First-principles data

At the r2SCAN level, a neutral Ti vacancy in TiW in P21/m (32-atom cell, Ti-rich) shows an energy of formation of 3.09 eV.

At the PBE level, the (010) surface of FeNiB2 in Pmn21 (10.4 Å film) (remark: doubtful) shows a surface energy per unit area of 2.41 J/m^2.

According to HSE06@PBE, a slab cut parallel to the (0001) plane of silicon dioxide (about 13 Å thick, with Se for the outermost O) has a calculated energy gap of 3.62 eV.

According to PBE, the Si(Ga) defect in Nb3Ga2 in P4/mbm, #127 (12.5% Si) has a DOS within ~0.4 eV of EF of 0.411 states/eV per atom.

According to r2SCAN, the (010) surface of InGa2Al2As5 in Cm (4.1 Å film) has an ionisation energy of 5.64 eV.

According to r2SCAN, the YPb3 (1 1 1) surface in Pm-3m, #221 (11.3 Å film) (remark: doubtful) has a DOS within ~0.2 eV of EF of 0.690 states/eV per atom.

According to optB88-vdW, a neutral Te vacancy in NiTeSe in P3m1 (27-atom cell) has a DOS within ~0.4 eV of EF of 0.551 states/eV per atom.

At the r2SCAN level, In2GaTe3 in P-3m1, #164 shows a DOS within ~0.4 eV of EF of 0.383 states/eV per atom.

According to LDA, the CoNi2Si6 (1 0 0) surface in Immm, #71 (7.6 Å film) (remark: doubtful: it includes the strain energy of another functional's geometry) has a surface energy per unit area of 1.79 J/m^2.

At the PBEsol level, the Ga(Mn) defect in CsRbMnF6 in F-43m, #216 (1 in 4) shows an a of 8.718 Å, a mean distance between the dopant and its 6 nearest neighbours of 1.914 Å and an atomic volume change ΔΩ/Ω0 of 0.951 %.

According to PBE+D3(BJ), ordered W0.25Mo0.75S2 in P-6m2, #187 has an a of 3.149 Å and a c-axis length of 24.16 Å.

According to r2SCAN, the Ag(Zn) defect (site 2 of 2) in Cd2HgZn2S5 in R3m, #160 (1 in 8) has a calculated max. energy gap near EF of 1.094 eV and a calculated energy separation between the highest filled and lowest empty states of 0.000 eV.

According to optB88-vdW, the V(Bi)^0 defect (site 3 of 3) in nevskite (bismuth monoselenide) in P-3m1, #164 (36-atom cell, Bi-rich) (remark: doubtful: it includes the strain energy of another functional's geometry) has an energy of formation of 1.79 eV.

According to LDA, the CaMgH4 (1 0 0) surface in P21/m, #11 (11.5 Å film) has a surface energy per unit area of 1.13 J/m^2.

According to LDA, the zirconium dioxide (1 0 0) surface in P42/nmc, #137 (9.1 Å film) has an EA of 2.86 eV. Measurements on ZrO2 (phase not stated) find an electron affinity of 2.07 eV.

According to PBE, the O(N) defect (site 1 of 5) in Sc2InAl2N5 in R3m, #160 (20% O) has an a of 3.090 Å, a c-axis length of 38.65 Å, a mean distance between the dopant and its 6 nearest neighbours of 2.249 Å and an atomic volume change ΔΩ/Ω0 of 0.401 %.

At the r2SCAN level, the Cl(S) defect (site 2 of 3) in WMoS3Se in P3m1, #156 (16.7% Cl) (remark: doubtful) shows a total magnetization of the cell of 0.114 μB and a maximum local spin moment of 0.080 μB.

At the PBEsol level, the ordered W0.5Mo0.5 (1 0 0) surface in Cmmm, #65 (7.9 Å film) shows a work function Φ of 4.17 eV.

At the PBEsol level, the antimony(III) telluride (0 1 0) surface in Immm, #71 (6.2 Å film) shows a surface energy per unit area of 0.24 J/m^2.

At the LDA level, the ordered CdSe0.5Te0.5 (11-20) surface in P3m1, #156 (8.9 Å film) shows a surface energy per unit area of 0.34 J/m^2.

At the RPBE level, the ordered Ge0.5Si0.5O2 (1 1 0) surface in C2221, #20 (5.1 Å film) shows an ionisation energy of 8.07 eV.

At the PET-OMat-S (machine-learned potential) level, CoRhAg2Cu4 in P4/nmm, #129 shows a volume of 13.6 A^3/atom.

According to PBE, In3P2As in C222, #21 has an a of 6.034 Å, a lattice parameter b of 18.09 Å and a c-axis length of 6.037 Å.

According to r2SCAN, ScInO3 in P-3m1, #164 has an electron effective mass of 0.46 mₑ.

According to PBE, the RhCu (11-20) surface in P-6m2, #187 (8.0 Å film) (remark: doubtful) has a magnetization M of 0.00 Bohr magnetons per atom.

According to RPBE, the (001) surface of Pt in Fm-3m (13.7 Å film) has a work function Φ of 5.50 eV. Experimentally, Pt (Fm-3m) has a work function of 5.3 eV (electrode metal).

According to SevenNet-0 (machine-learned potential), a neutral O vacancy (site 4 of 6) in HfZr3O8 in Amm2 (24-atom cell, from the pure elements) has an energy of formation of 6.00 eV.

According to LDA, SrHg in R-3m has a DOS within ~0.4 eV of EF of 0.648 states/eV per atom.

At the rSCAN level, the C(N) defect in germanium(IV) nitride in I-43d, #220 (1 in 16) (remark: doubtful: it includes the strain energy of another functional's geometry) shows a substitutional energy of 2.25 eV.

According to EAM (force field), PtAuMg6 in P-6m2 has a volume of 20.3 A^3/atom.

According to r2SCAN+SOC, the zirconium monosulfide (10-10) surface in P63/mmc, #194 (8.7 Å film) has a calculated energy gap of 0.00 eV. When bulk ZrS (NaCl type, Fm-3m) is measured, the band gap is 0 eV (a metal, no gap).

At the GFN1-xTB (tight binding) level, ordered Sn0.125Si0.875C in F-43m, #216 shows a volume of 11.5 A^3/atom.